Simulation summary

CdRe2O8 (Pa-3)
functional: a search for surface states (r2SCAN)
computed band gap of the surface at the semilocal level: 4.25 eV

Sr5(AsO4)3F (P63/m)
functional: a search for surface states (r2SCAN)
computed band gap of the surface at the semilocal level: 4.76 eV